DFT (r2SCAN) run on Ti5AgLi12Si6O29 (P4mm) finished: ρ_calc = 3.20 g cm⁻³, formation energy with respect to competing phases = 33 meV atom⁻¹, E_coh = 5.72 eV atom⁻¹
DFT (r2SCAN) run on Al6CuRu16Mn6V2Si (Fm-3m) finished: ρ_calc = 9.15 g cm⁻³, formation energy with respect to competing phases = 27 meV atom⁻¹, E_coh = 5.46 eV atom⁻¹, DOS at the Fermi level = 0.37 per eV per atom